DFT results

* amorphous HfO2 with 6.7 OH per nm², reaction Hf(NO3)4 → Hf(NO3)3* + NO3* at a full inhibitor layer of (dimethylamino)trimethylsilane (bound by SiMe3(NMe2) + H* → SiC3H9* + C2H7N; 2.5 per nm²), 1.19 nm² cell, gas at 10 Pa: transition-state theory on optB88-vdW//r2SCAN+rVV10 (remark: not checked against measurements; from a constrained structure, not a true saddle; one patch of a glass that a learned potential made; the top may be a constrained point on the way into the layer; the top of the way in, as none of the reaction's own was located; with estimated vibrations) activation energy of the reaction from the adsorbed state, from the local Arrhenius slope at 250 °C 0.61 eV, log10 k_fwd (k_fwd in s⁻¹, adsorbed reactant) at 250 °C 4.2, base-10 logarithm of the reverse rate coefficient in s⁻¹ at 250 °C 5.3, log10 of the site-normalized forward reaction rate in s⁻¹ at 250 °C, treating the reaction as irreversible -2.3
* clean TiN(100), Mo(CO)6 adsorbed on a full inhibitor layer of 1,2,4-triazole (bound by triazole → C2H2N3* + ½ H2; 5.6 per nm²), less one molecule per cell,, 1.78 nm² slab cell, gas phase at 10 Pa: transition-state theory on r2SCAN+rVV10 (remark: not checked against measurements; with estimated vibrations) lg θeq for molecular adsorption at 250 °C, with no reactions considered -4.2